With r2SCAN+rVV10, we obtain for tetragonal AgHg2InTe4 (space group I-42m) an In 5p electron count per atom (filled states) of 1.7, a Te 5s electron count per atom (filled states) of 1.8, an occupied Te 5s band center relative to the valence band maximum of -11.32 eV, a Te 5p electron count per atom (filled states) of 4.7 and an occupied Te 5p band center relative to the valence band maximum of -2.57 eV.
With r2SCAN+U, we obtain for monoclinic NaUSiO5 (space group C2/c) a U 6d electron count per atom (filled states) of 1.6, an occupied U 6d band center relative to the valence band maximum of -4.09 eV, a U 5f electron count per atom (filled states) of 2.5, an occupied U 5f band center relative to the valence band maximum of -1.55 eV, a Si 3p electron count per atom (filled states) of 0.9 and an occupied Si 3p band center relative to the valence band maximum of -4.65 eV.
Calculations on tetragonal ZrRh4Zn2In (space group P4/mmm) with r2SCAN yield an In 5s electron count per atom (filled states) of 1.1, an In 5s-band center vs. EF (occupied states) of -6.68 eV, an In 5p electron count per atom (filled states) of 2.4 and an In 5p-band center vs. EF (occupied states) of -3.72 eV.
With r2SCAN, we obtain for tetragonal Pd7SnSb2 (space group I4/mmm) a Sb 5s electron count per atom (filled states) of 1.6, a Sb 5s-band center vs. EF (occupied states) of -10.35 eV, a Sb 5p electron count per atom (filled states) of 3.3 and a Sb 5p-band center vs. EF (occupied states) of -4.23 eV.
Calculations on CsUV3O11 (space group P21/c) with r2SCAN+rVV10 yield a V 3d electron count per atom (filled states) of 2.9, an occupied V 3d band center relative to the valence band maximum of -3.34 eV, an O 2p electron count per atom (filled states) of 4.7 and an occupied O 2p band center relative to the valence band maximum of -2.27 eV.
With r2SCAN, we obtain for tetragonal La2Rh3ZnP4 (space group P-4m2) a Zn 3d electron count per atom (filled states) of 9.9, a Zn 3d-band center vs. EF (occupied states) of -8.01 eV, a P 3p electron count per atom (filled states) of 3.6 and a P 3p-band center vs. EF (occupied states) of -4.29 eV.
With r2SCAN, we obtain for VMnFe2 (space group F-43m) a V 3d electron count per atom (filled states) of 3.9, a V 3d-band center vs. EF (occupied states) of -2.20 eV, a Mn 3d electron count per atom (filled states) of 5.9, a Mn 3d-band center vs. EF (occupied states) of -2.06 eV, a Fe 3d electron count per atom (filled states) of 6.8 and a Fe 3d-band center vs. EF (occupied states) of -2.40 eV.
With r2SCAN+rVV10, we obtain for tetragonal MgIn2Te4 (space group P-42m) an In 5s electron count per atom (filled states) of 1.1, an occupied In 5s band center relative to the valence band maximum of -5.69 eV, an In 5p electron count per atom (filled states) of 1.7, a Te 5s electron count per atom (filled states) of 1.8, an occupied Te 5s band center relative to the valence band maximum of -10.47 eV and a Te 5p electron count per atom (filled states) of 4.6.
Calculations on trigonal Na5Al(PO4)2F2 (space group P-3) with r2SCAN yield an Al 3p electron count per atom (filled states) of 0.7, an occupied Al 3p band center relative to the valence band maximum of -5.48 eV, a P 3p electron count per atom (filled states) of 1.1, an occupied P 3p band center relative to the valence band maximum of -4.75 eV, an O 2p electron count per atom (filled states) of 5.1 and an occupied O 2p band center relative to the valence band maximum of -2.45 eV.
Calculations on Cs2TiNb6O18 (space group P-3m1) with r2SCAN yield an O 2p electron count per atom (filled states) of 4.9 and an occupied O 2p band center relative to the valence band maximum of -2.12 eV.
With r2SCAN, we obtain for monoclinic Hf6As2S (space group C2/m) a S 3p electron count per atom (filled states) of 4.4 and a S 3p-band center vs. EF (occupied states) of -6.49 eV.
Calculations on orthorhombic CdSeO3·H2O (space group Pnma) with r2SCAN+rVV10 yield a Cd 4d electron count per atom (filled states) of 9.9, an occupied Cd 4d band center relative to the valence band maximum of -6.05 eV, a H 1s electron count per atom (filled states) of 0.4, an occupied H 1s band center relative to the valence band maximum of -6.98 eV, a Se 4p electron count per atom (filled states) of 2.1 and an occupied Se 4p band center relative to the valence band maximum of -4.46 eV.
Calculations on triclinic C14H14CuN8O12 (space group P-1) with r2SCAN+rVV10 yield a Cu 3d electron count per atom (filled states) of 9.2, an occupied Cu 3d band center relative to the valence band maximum of -1.92 eV, a C 2p electron count per atom (filled states) of 2.6, an occupied C 2p band center relative to the valence band maximum of -5.03 eV, an O 2p electron count per atom (filled states) of 4.5 and an occupied O 2p band center relative to the valence band maximum of -3.73 eV.
Calculations on triclinic C16H17ClN4OS (space group P-1) with r2SCAN+rVV10 yield a C 2p electron count per atom (filled states) of 2.7, an occupied C 2p band center relative to the valence band maximum of -5.19 eV, a H 1s electron count per atom (filled states) of 0.7, an occupied H 1s band center relative to the valence band maximum of -5.85 eV, an O 2p electron count per atom (filled states) of 4.7 and an occupied O 2p band center relative to the valence band maximum of -3.77 eV.
Calculations on C8H8HoNO9 (space group P-1) with r2SCAN+rVV10 yield a C 2p electron count per atom (filled states) of 2.4, an occupied C 2p band center relative to the valence band maximum of -5.62 eV, an O 2p electron count per atom (filled states) of 4.8 and an occupied O 2p band center relative to the valence band maximum of -3.64 eV.
Calculations on MgAu2In (space group Fm-3m) with r2SCAN yield an Au 5d electron count per atom (filled states) of 9.7, an Au 5d-band center vs. EF (occupied states) of -5.15 eV, an In 5s electron count per atom (filled states) of 1.4, an In 5s-band center vs. EF (occupied states) of -6.29 eV, an In 5p electron count per atom (filled states) of 2.9 and an In 5p-band center vs. EF (occupied states) of -3.87 eV.
Calculations on orthorhombic Gd2W3O12 (space group Pba2) with r2SCAN yield a Gd 5d electron count per atom (filled states) of 1.1, an occupied Gd 5d band center relative to the valence band maximum of -2.80 eV, a Gd 4f electron count per atom (filled states) of 7.0, an occupied Gd 4f band center relative to the valence band maximum of -1.97 eV, a W 5d electron count per atom (filled states) of 3.1 and an occupied W 5d band center relative to the valence band maximum of -3.46 eV.
Calculations on tetragonal SrZnF4 (space group I41/a) with r2SCAN yield a Zn 3d electron count per atom (filled states) of 9.9, an occupied Zn 3d band center relative to the valence band maximum of -2.40 eV, a F 2p electron count per atom (filled states) of 5.8 and an occupied F 2p band center relative to the valence band maximum of -1.65 eV.
With r2SCAN, we obtain for Nb4BTe5 (space group C2/m) a Nb 4d electron count per atom (filled states) of 4.2, a Nb 4d-band center vs. EF (occupied states) of -2.73 eV, a B 2p electron count per atom (filled states) of 2.5, a B 2p-band center vs. EF (occupied states) of -3.15 eV, a Te 5s electron count per atom (filled states) of 1.8 and a Te 5s-band center vs. EF (occupied states) of -11.51 eV.
Calculations on tetragonal Y4MgIn3 (space group I4/mmm) with r2SCAN yield an Y 4d electron count per atom (filled states) of 2.2, an Y 4d-band center vs. EF (occupied states) of -1.70 eV, an In 5s electron count per atom (filled states) of 1.2, an In 5s-band center vs. EF (occupied states) of -5.86 eV, an In 5p electron count per atom (filled states) of 2.4 and an In 5p-band center vs. EF (occupied states) of -2.05 eV.
With r2SCAN, we obtain for cubic Li6GeO4Br2 (space group F-43m) a Br 4p electron count per atom (filled states) of 5.7 and an occupied Br 4p band center relative to the valence band maximum of -1.34 eV.
Calculations on rhombohedral Mn2AuC (space group R-3m) with r2SCAN yield a Mn 3d electron count per atom (filled states) of 5.5, a Mn 3d-band center vs. EF (occupied states) of -3.07 eV, an Au 5d electron count per atom (filled states) of 9.7, an Au 5d-band center vs. EF (occupied states) of -4.70 eV, a C 2p electron count per atom (filled states) of 3.5 and a C 2p-band center vs. EF (occupied states) of -5.19 eV.
With r2SCAN, we obtain for rhombohedral Rh2PtSn4 (space group R-3m) a Rh 4d electron count per atom (filled states) of 8.5, a Rh 4d-band center vs. EF (occupied states) of -2.56 eV, a Pt 5d electron count per atom (filled states) of 9.0, a Pt 5d-band center vs. EF (occupied states) of -3.55 eV, a Sn 5s electron count per atom (filled states) of 1.4 and a Sn 5s-band center vs. EF (occupied states) of -7.63 eV.
With r2SCAN+U, we obtain for monoclinic CsCeI4 (space group C2/c) a Cs 5p electron count per atom (filled states) of 6.0, an occupied Cs 5p band center relative to the valence band maximum of -7.60 eV, a Ce 5d electron count per atom (filled states) of 1.7, a Ce 4f electron count per atom (filled states) of 1.2, an occupied Ce 4f band center relative to the valence band maximum of -0.46 eV and an I 5p electron count per atom (filled states) of 5.4.
With r2SCAN, we obtain for tetragonal Y5Co2Au (space group I4/mcm) an Y 4d electron count per atom (filled states) of 2.1, an Y 4d-band center vs. EF (occupied states) of -1.65 eV, a Co 3d electron count per atom (filled states) of 7.9, a Co 3d-band center vs. EF (occupied states) of -1.93 eV, an Au 5d electron count per atom (filled states) of 9.5 and an Au 5d-band center vs. EF (occupied states) of -5.04 eV.
Calculations on tetragonal SbTe3 (space group P4/mmm) with r2SCAN+rVV10 yield a Sb 5s electron count per atom (filled states) of 1.9, a Sb 5s-band center vs. EF (occupied states) of -9.17 eV, a Sb 5p electron count per atom (filled states) of 3.0, a Sb 5p-band center vs. EF (occupied states) of -3.26 eV, a Te 5s electron count per atom (filled states) of 1.9 and a Te 5s-band center vs. EF (occupied states) of -11.75 eV.
Calculations on triclinic C5H10Cl4N3O2P3 (space group P-1) with r2SCAN+rVV10 yield a C 2p electron count per atom (filled states) of 3.1, an occupied C 2p band center relative to the valence band maximum of -3.85 eV, a H 1s electron count per atom (filled states) of 0.8, an occupied H 1s band center relative to the valence band maximum of -4.72 eV, a P 3p electron count per atom (filled states) of 1.5 and an occupied P 3p band center relative to the valence band maximum of -5.80 eV.
With r2SCAN, we obtain for laffittite (AgHgAsS3) an As 4p electron count per atom (filled states) of 2.7, a S 3p electron count per atom (filled states) of 4.7 and an occupied S 3p band center relative to the valence band maximum of -2.77 eV.
Calculations on monoclinic TaMoS4 (space group Cm) with r2SCAN+rVV10 yield a Ta 5d electron count per atom (filled states) of 3.8, a Mo 4d electron count per atom (filled states) of 5.1, an occupied Mo 4d band center relative to the valence band maximum of -2.89 eV, a S 3p electron count per atom (filled states) of 4.3 and an occupied S 3p band center relative to the valence band maximum of -3.15 eV.
Calculations on cubic Rb2LiLuF6 (space group Fm-3m) with r2SCAN yield a Rb 4p electron count per atom (filled states) of 5.9, an occupied Rb 4p band center relative to the valence band maximum of -7.54 eV, a Lu 5d electron count per atom (filled states) of 1.1, an occupied Lu 5d band center relative to the valence band maximum of -2.41 eV, a Lu 4f electron count per atom (filled states) of 14 and an occupied Lu 4f band center relative to the valence band maximum of -0.34 eV.
With r2SCAN, we obtain for tetragonal TiCr2B2 (space group I4/mmm) a Ti 3d electron count per atom (filled states) of 2.8, a Ti 3d-band center vs. EF (occupied states) of -2.68 eV, a Cr 3d electron count per atom (filled states) of 5.1, a Cr 3d-band center vs. EF (occupied states) of -2.84 eV, a B 2p electron count per atom (filled states) of 2.7 and a B 2p-band center vs. EF (occupied states) of -4.10 eV.
Calculations on cubic Nd4Os6O19 (space group I23) with r2SCAN yield a Nd 5d electron count per atom (filled states) of 1.1, an occupied Nd 5d band center relative to the valence band maximum of -4.94 eV, an Os 5d electron count per atom (filled states) of 5.5, an occupied Os 5d band center relative to the valence band maximum of -4.92 eV, an O 2p electron count per atom (filled states) of 4.9 and an occupied O 2p band center relative to the valence band maximum of -4.99 eV.